Computed values

wurtzite aluminium nitride, (Hf_Al–Ge_Al) defect complex, charge -1, spin 1/2, about Cs symmetry, nucleus: Al with 4 N at 1.86 to 1.90 Å, 3.33 Å from the atom with the most spin, mean of 2 alike by DFT-HSE06 (remark: the sign means little, as η is near 1) => ²⁷Al nuclear quadrupole coupling constant (NQCC) 1.92 MHz, asymmetry parameter η 0.96
the reaction CH3CH2OH* → CH3CH2O* + H* on Rh(111) precovered with 2.5 Me-amd per nm², 1.57 nm² cell, Me-amd: N,N'-dimethylacetamidinate by rev-vdW-DF2 (remark: not checked against measurements) => reaction energy at infinite separation of the adsorbed species -0.10 eV
amorphous multicomponent oxide with In, Ga and Zn cations in a mole ratio of 1:3:2, O atom (neighbours Ga at 1.82 Å (which has 4 O), Ga at 1.89 Å (5 O), Zn at 1.97 Å (5 O)), non-defective cell, melt-quench realization 6, spectrum broadened by 1 eV, photon energies calibrated using the experimental ZnO peak by r²SCAN with a full core hole (remark: not checked against measurements; a learned potential made the glass) => O K-edge absorption cross section at the 1st of 3 peaks 1.25 Mb, O K-edge absorption cross section at the 2nd of 3 peaks 0.51 Mb, O K-edge XANES peak cross-section (peak 3 of 3) 0.63 Mb
Ge (Fd-3m) with Be on 3.12% of the Ge sites (1.4×10²¹ cm⁻³), periodic array of neutral dopants, at the undoped r2SCAN lattice, no spin-orbit coupling, conduction band edge taken at L by HSE06 on r²SCAN geometries (remark: not checked against measurements) => depth of EF below the valence-band edge for rigid undoped-host bands with the same hole count 0.726 eV, density of states at EF with the host bands unperturbed and EF shifted to give the same hole concentration 6.8e+21 per eV per cm³
theta-aluminium oxide (C2/m, no. 12), (Mg_Al–F_O) defect complex, charge +1, spin 1/2, on the O site with 3 Al at a mean 1.83 Å and the Al site with 6 O at a mean 1.93 Å, about C1 symmetry, nucleus: O with 3 Al at 1.77 to 1.87 Å, 2.63 Å from the atom with the most spin by PBEsol on HSE06 geometries (remark: HSE06, which gave the structure, may spread the hole too far) => Fermi contact hyperfine coupling a_iso of ¹⁷O -7.16 MHz, ¹⁷O dipolar hyperfine coupling T (A∥ = a_iso + 2T) -12.1 MHz, CQ(¹⁷O) 2.95 MHz, local spin population from Voronoi analysis 0.075 electrons
protonolysis reaction GeCl3OH(g) + H2O(g) → GeCl2(OH)2(g) + HCl(g) by ωB97X-D3(BJ) => bond length r(Ge–Cl) (reactant 1, reacting bond) 2.12 angstrom, Mayer's bond order for the reacting germanium-chlorine bond in the first-listed reactant 1.10, Ge partial charge in the first reactant (Hirshfeld scheme) 0.48 e, d(H–O) of the reacting bond in the second reactant 0.96 angstrom, second-reactant Mayer bond order for the H–O bond that undergoes reaction 1.00
rutile tin(IV) oxide (P42/mnm, no. 136), Sb_i defect, in the lowest-lying minimum on its diffusion path by DFT-r2SCAN (remark: not checked against measurements) => minimum eigenvalue of the elastic dipole tensor P(q = +3), electron chemical potential at the VBM (positive for a defect that expands the host) 25.6 eV, median eigenvalue of Pij for q = +3 and EF = Ev (positive = lattice expansion) 33.4 eV, largest elastic dipole eigenvalue at charge +3, Fermi energy at the valence-band maximum (positive if the lattice expands) 35.0 eV
gaseous RhBr, name: rhodium monobromide by binary-encounter-Bethe (BEB) theory on G0W0 levels//ωB97X-D3(BJ) (remark: not checked against measurements) => total electron-impact ionization cross section at 70 eV 11.4 Å², total electron-impact ionization cross section at 100 eV 10.9 Å², total electron-impact ionization cross section at 200 eV 8.57 Å², total electron-impact ionization cross section at 500 eV 5.02 Å², total electron-impact ionization cross section at 1000 eV 3.04 Å²
the reaction Al(CH3)2Cl* → Al(CH3)2* + Cl* on Al/Sc-terminated Al3Sc(111) precovered with 2.5 Me-amd per nm², 2.03 nm² cell, Me-amd: N,N'-dimethylacetamidinate by r²SCAN+rVV10//rev-vdW-DF2 (remark: the same calculation in rev-vdW-DF2 missed its lab check on clean surfaces' barriers) => Ea from the adsorbed reactant 0.27 eV, transition-state energy referenced to the vapour-phase reactant -1.06 eV
iridium (Fm-3m, no. 225), silver impurity atom on the (111) facet, vicinal (332) face without reconstruction, 12.5 Å terraces separated by close-packed B ledges (triangular microfacets), one Ag solute per 8.1 Å of ledge, replacing an outermost-layer Ir atom at the centre of the terrace by DFT-PBEsol => height relative to the unrelaxed terrace 0.34 angstrom, d_min(Ag-Ir) 2.77 angstrom
beta-Si3N4 (P63/m), Si on N's site next to interstitial H, on the N site with 3 Si neighbours at a mean 1.73 Å, net spin 0 μB at charge +2 and 1 μB at charge +1, in a metastable form at charge +1 by DFT-r2SCAN (remark: one charge is never the lowest (negative U); the pair isn't bound at some charges; such barriers missed their lab check, and real ones can be far lower) => classical activation energy for electron capture at charge +2, from the CC diagram 2.00 eV, electron capture barrier from Marcus theory (initial charge state +2) 0.46 eV, classical activation energy for hole capture at charge +1, from the CC diagram 0.15 eV, Marcus barrier height for hole trapping at the defect with charge +1 0.19 eV
moly disilicide (I4/mmm, no. 139), vacancy-assisted vanadium migration, replacing molybdenum, with a molybdenum-site vacancy as its partner by PBEsol on r²SCAN geometries (remark: not checked against measurements; an upper bound; activation energies built on it missed their lab check) => Em in the (001) plane 6.20 eV, upper bound on the 3D migration barrier 8.51 eV, highest saddle-point energy for solute jumps, relative to the most stable solute–vacancy pair 5.63 eV
cubic gallium monoarsenide, (v_Ga–Sn_Ga) defect complex, most stable configuration of each charge state by DFT-HSE06 => variation in defect formation energy with Fermi level at the top of the valence band, charge state -1, isotropic volume change of -1.5% -39 meV, variation in defect formation energy with Fermi level at the top of the valence band, charge state -1, isotropic volume change of +1.5% 21 meV, ΔEf at +2% biaxial strain in the (001) plane, lowest-energy defect orientation, q = -1, EF = E_VBM -159 meV, formation energy at -1% strain under [110] uniaxial stress relative to the unstrained crystal, charge state -1, energetically most favourable orientation, Fermi level at the valence band maximum -108 meV, formation energy at +1% strain under [110] uniaxial stress relative to the unstrained crystal, charge state -1, energetically most favourable orientation, Fermi level at the valence band maximum -51 meV
TiN(100) surface without adsorbates, one impact of a neutral 50 eV Ar atom, incident along the normal, aimed at a point 0.1 Å from the highest Ti atom, on a line that passes 0.10 Å from Ti 0.2 Å below the top and 0.10 Å from N 2.2 Å below the top, slab at 0 K by r²SCAN molecular dynamics (remark: one trajectory, not a mean) => kinetic energy of the atoms remaining in or on the target in the last MD frame (370 fs) 8.44 eV, ΔE_pot at end of run (370 fs) 20.21 eV, cumulative energy removed by heat-bath damping at the end of the run (t = 370 fs) 17.04 eV
elementary step SiCl2I* → SiClI* + Cl* over the silicon-terminated (021) facet of C49-phase TiSi2 (axis convention a < c < b) by harmonic transition-state theory on optB88-vdW//rev-vdW-DF2 (remark: the same calculation in rev-vdW-DF2 missed its lab check on barriers; the surface itself rearranges; a bond is so stretched that an adsorbate may be little more than its pieces; further bonds break past the saddle) => log10 k_fwd (s⁻¹) at 200 °C 12.3, log10 k_fwd (s⁻¹) at 300 °C 12.4, log10 k_fwd (s⁻¹) at 400 °C 12.4
cristobalite-like germanium(IV) selenide (I$\bar{4}$2d), substitutional Ce impurity at the Ge site by DFT-HSE06 (remark: this charge state isn't settled) => distance between Ce and its nearest neighbor Se in the +1 charge state 2.74 angstrom, displacement of Ce from the lattice site in charge state +1 2.46 angstrom, distance between Ce and its nearest neighbor Se in the -1 charge state 2.79 angstrom, displacement of Ce from the lattice site in charge state -1 1.05 angstrom, distance between Ce and its nearest neighbor Se in the -3 charge state 2.83 angstrom, displacement of Ce from the lattice site in charge state -3 0.29 angstrom
cleavage of the Si–Ge bond by aqueous OH⁻ in the SiH2(GeH3)-GeH3 cluster model of SiGe, plus 2 explicit H2O, etchant conc. 1 M, proceeding associatively by ωB97M-V/SMD//B3LYP-D4 (remark: this method missed its lab check) => electronic energy change on forming the reactant complex from the isolated reactants -20.6 kJ/mol, electronic energy of the first transition state (Si-O bond formation) relative to the separated reactants -14.3 kJ/mol, first-intermediate (adduct) electronic energy relative to the free reactants -41.6 kJ/mol, electronic energy ΔE of the second TS (rupture of the Si–Ge bond) measured from the separated reactants -26.5 kJ/mol, electronic energy of the second intermediate (bond cleaved, new group on the central atom) relative to the separated reactants -54.4 kJ/mol, ΔE(TS3, H transfer) relative to isolated reactants -24.9 kJ/mol
F-terminated α-cristobalite SiO2(101) (4.9 F/nm²), surface O atom (bonded to 2 Si, and to Al of the adsorbate; 1.3 Å below the adsorbate-free surface's top heavy atom) beside intact adsorbed AlMe2(OiPr), θ = 0.61 nm⁻² by HSE06 ΔSCF on r²SCAN+rVV10 geometries (remark: its lab check passed, but had no case like this) => O 1s binding energy (referenced to the vacuum level of the adsorbate-free surface, calibrated to one measured line) 538.91 eV, ΔBE(O 1s) vs. the substrate peak -0.06 eV
GaN (P63mc) with Pb on 2.78% of the Ga sites (1.2×10²¹ cm⁻³), periodic array of neutral dopants, at the undoped r2SCAN lattice, no spin-orbit coupling by TASK on r²SCAN geometries (remark: not checked against measurements) => dopant-induced VB edge shift (host-core reference) 0.015 eV, spectral weight retained by the valence band edge 91 %, atom-projected weight of Pb at the valence band edge EV 1.0 %, minority-spin VBM minus majority-spin VBM 0.068 eV
reactant-complex minimum on the gas-phase potential energy surface for the protolysis HfCl4 + (CH3)3CNH2 → Hf((CH3)3CNH)Cl3 + HCl, singlet spin state by ωB97X-D3(BJ) => d(Hf–Cl) for the bond broken by the reaction 2.36 angstrom, MBO(Hf–Cl) for the bond broken during the reaction 1.04, d(H–N) for the bond broken by the reaction 1.02 angstrom, MBO(H–N) for the bond broken during the reaction 0.95, r(Hf–N) for the bond made in the reaction 2.42 angstrom, MBO of the Hf–N bond that forms in the reaction 0.38
bixbyite indium sesquioxide (Ia-3, no. 206), (N_O–Al_In) defect complex, charge 0, spin 1/2, on the In site with 6 O at a mean 2.18 Å, about C1 symmetry, nucleus: O with 4 In at 2.16 to 2.21 Å, 2.86 Å from the atom with the most spin by r²SCAN on HSE06 geometries => CQ(¹⁷O) 0.92 MHz, local spin population from Voronoi analysis 0.038 electrons
amorphous multicomponent oxide with In, Ga and Zn cations in a mole ratio of 2:1:2, O atom (bonded to 2 Ga and 2 Zn; 3.90 Å from the defect) at an O vacancy (charge +2; the missing O was bonded to 2 In and 1 Zn; nearest metals In at 2.3 Å, Zn at 2.6 Å, Zn at 2.8 Å, In at 2.9 Å and Zn at 3.2 Å) by DFT-r2SCAN (remark: such values missed their lab check; a learned potential made the glass) => C_Q(¹⁷O) 1.72 MHz, electric field gradient asymmetry parameter 0.32
free-standing 2H-WS2 monolayer containing Si_W beside V_S by r²SCAN+rVV10 with spin–orbit coupling (remark: such values missed their lab check) => (+1/0) level relative to the valence band maximum -0.08 eV, (+1/0) level's depth below the conduction band minimum 1.79 eV, Fermi-level position of the +1/0 charge-state transition, with the vacuum level as zero -5.80 eV, (0/−1) level relative to the valence band maximum 1.18 eV, (0/−1) level's depth below the conduction band minimum 0.54 eV, Fermi-level position of the 0/-1 charge-state transition, with the vacuum level as zero -4.55 eV
ordered PbZr0.5Ti0.5O3 (R3m, no. 160), Rh_Pb defect, site 3a, first coordination shell 9 × O, average site–O distance 2.77 Å by r²SCAN with HSE06 band edges (remark: a further charge may be stable) => maximum stable charge state 4 e, lower limit of the stable charge states -1 e
W_i in amorphous GeSe, EF = E_CBM − Eg/2 by r²SCAN+rVV10 on r²SCAN geometries (remark: not checked against measurements; a learned potential made the glass; no lower charge was tried) => thermodynamically stable charge state 0.00 e
MgO (Fm-3m), Tc on Mg's site, charge 0, spin 1/2, about D4h symmetry, nucleus: Tc with 6 O at 2.15 to 2.21 Å, part of the defect and with the most spin by r²SCAN on HSE06 geometries (remark: transition-metal guests' couplings missed their lab check; the orbital term is left out, and may be large) => A_iso(⁹⁹Tc) -384 MHz, ⁹⁹Tc dipolar hyperfine constant b (A∥ = a + 2b) -123 MHz
4H-carborundum, (Mg_Si–B_Si) defect complex, 4H polytype, charge 0, spin 3/2, on the quasi-cubic site of Si and the quasi-cubic site of Si, about C1 symmetry, nucleus: C with 1 B at 1.67 Å, 2 Si at 1.88 to 1.89 Å and 1 Mg at 2.12 Å, with the most spin by r²SCAN on HSE06 geometries (remark: the ground state is unsure) => local spin population from Voronoi analysis 0.551 electrons
bare monoclinic ZrO2(-111), one impact of a neutral 25 eV Ar atom, incident along the normal, on a line that passes 0.79 Å from O 1.2 Å below the top and 1.61 Å from Zr 1.2 Å below the top, slab at 0 K by r²SCAN molecular dynamics (remark: not checked against measurements; one trajectory, not a mean) => KE of reflected Ar 2.44 eV, retained energy fraction of reflected Ar 9.8 %, θf (scattered Ar, from normal) 21 °, angular deflection of the scattered argon from its initial direction 159 °
Si0.5Ge0.5(100)-(2×1), with one Cl on each dimer atom, recoil ejection of GeCl from the surface, kick 50° from the outward normal at a random open azimuth to the group GeCl as a whole, which has 2 Ge-Ge and 1 Ge-Si bonds to the surface and whose Ge lies 2.05 Å below the highest atom, 1.22 nm² cell at 0 K by PBEsol on r²SCAN geometries (remark: not checked against measurements) => energy to remove a neutral GeCl fragment to infinity without any relaxation 5.00 eV
the gas-phase dissociative ionization e⁻ + Zr(OMe)4(SMe2) → Zr(OMe)3(SMe2) + OCH3⁺ (rearranged) + 2 e⁻ by PBE0-D3(BJ)//ωB97X-D3(BJ) (remark: not checked against measurements) => 0 K thermochemical threshold energy 11.97 eV
Ti_i in amorphous HfAl2O5, in charge state +1, EF = (E_VBM + E_CBM)/2, averaged over the most favourable site per cell by HSE06 on r²SCAN geometries (remark: not checked against measurements; a learned potential made the glass; charge or spin leaves the guest in some cells; the glass settled further in some cells) => E_sol (ref. free Ti atom) -4.21 eV
zinc-blende ZnSe (F-43m), In on Zn's site next to a vacancy of Se, charge -1, atom: Se with 3 Zn at 2.44 to 2.45 Å and 1 In at 2.79 Å, 2.5 Å from the defect by DFT-r2SCAN => net Bader charge on Se in the ground state -0.83 e, change in Se Bader charge relative to the perfect crystal -0.03 e